crystal & symmetry & system & theory & remark & result \\
\hline
NbCo$_5$ & Cmmm, #65 & constrained to the NbIr$_5$ lattice & HSE06 & doubtful: the cell isn't fully relaxed & DOS within ~0.2 eV of E$_F$ 0.440 states/eV per atom; spin polarization P close to the Fermi level -22.59 %; maximum local spin moment 2.214 Bohr magnetons \\
CaRuCdH$_6$ & Cm, #8 & constrained to the BaRuCdH$_6$ lattice & r2SCAN & without LO-TO splitting & highest optical phonon frequency at Γ 1852 cm^-1 \\
In3Ga5Sb8 & R3m & - & PBEsol & - & lowest q = 0 optical phonon frequency ν$_{opt}$ (minus sign if imaginary) 20.28 cm^-1; κ$_l$,avg (300 K) 9.486 W/m·K; κ$_{lat}$ ⊥ c at 300 K 10.19 W/m·K; κ$_{ph}$ ∥ c at 300 K 8.069 W/m·K; isotropic average of the lattice thermal conductivity tensor at 300 K in the absence of isotopic disorder 9.583 W/m·K \\
PbTe & P6$_3$/mmc, #194 & -1.6% strain applied along the [11-20] axis & PBEsol & doubtful: the smearing may have much effect on the result & lowest q = 0 optical phonon frequency ν$_{opt}$ (minus sign if imaginary) 32.14 cm^-1 \\